r2SCAN meta-GGA predicts that the (110) surface of silver aluminum ditelluride (AgAlTe2) [Pmn2_1] (7.9 Å thin film) has an electron affinity of 4.02 eV.